Calculated properties

Q: What does r2SCAN+rVV10 give for monoclinic K2LaPrS4 (P2/m)?
A: The conduction-band density-of-states effective mass is 1.0 m_0, the CB effective density of states at room temperature is 2.6e+19 cm^-3, the energy separation to the next conduction band is 0.03 eV, the mh is 1.3 m_0, the DOS effective mass m*_DOS (holes) is 2.1 m_0 and the valence band effective density of states Nv at room temperature is 7.8e+19 cm^-3.

Q: What does r2SCAN+rVV10 give for Ba3TiSb3 (Cmce)?
A: The highest spin moment in any atom-centred sphere is 0.34 Bohr magnetons and the energy by which the best altermagnetic configuration is favored over the best non-altermagnetic one is -9.7 meV per magnetic atom.

Q: What does DFT-r2SCAN give for monoclinic Pd4Pt5Cu2 (C2/m)?
A: The N_4d(EF) of Pd in states/(eV·Pd atom) is 1.17, the N_5d(EF) of Pt in states/(eV·Pt atom) is 1.33 and the N_3d(EF) of Cu in states/(eV·Cu atom) is 0.34.

Q: What does DFT-r2SCAN give for Ca2IrAl3 (P63/mmc)?
A: The absolute value of the nuclear quadrupole coupling constant of aluminum is 8.81 MHz and the highest Al NQR frequency is 2.56 MHz.

Q: What does r2SCAN+U+rVV10 give for Rb2NiCl7 (C2/c)?
A: The absolute value of the nuclear quadrupole coupling constant of nickel is 3.16 MHz and the highest Ni NQR frequency is 1.82 MHz.

Task: estimate the DFT-r2SCAN result for tetragonal Mg5ZnSn (P4/mmm).
Answer: shear modulus 24.2 GPa, E-modulus 61.8 GPa, Poisson's coefficient ν 0.28, mass density 3.34 g/cc, K 46.6 GPa and universal elastic anisotropy index 0.31

Q: What does DFT-r2SCAN give for HfZrNi2Cu2In2 (P-4m2)?
A: The atomic volume is 16 Å³ per atom.

Task: estimate the r2SCAN+U result for orthorhombic Mn2OCl2 (Fddd).
Answer: electron effective mass me* along the a direction 0.36 m_0, electron mass parallel to the c-axis 0.47 m_0 and electron effective mass along b 0.58 m_0

Task: estimate the DFT-HSE06 result for trigonal Ac3CuAl2O9 (P-3m1).
Answer: calculated electronic band gap 2.1 eV

Task: estimate the r2SCAN+rVV10 result for monoclinic SrGeS3 (C2/m).
Answer: elastic stiffness constant C46 0.7 GPa

Task: estimate the r2SCAN+U result for ZnCrF6 (R-3).
Answer: ∂Eg/∂p -23.3 meV/GPa, calculated ∂Eg/∂(ln V) 0.67 eV, calculated direct band gap deformation potential ∂Eg,dir/∂ln V 1.17 eV, volume scaling exponent of the magnetic moment 0.01 and K 28.6 GPa

Task: estimate the DFT-r2SCAN result for orthorhombic Pd3Ag3Au2 (Pmmm).
Answer: ε2 at 3 eV excluding the intraband (Drude) term 11 and ε2 at 5 eV excluding the intraband (Drude) term 4.6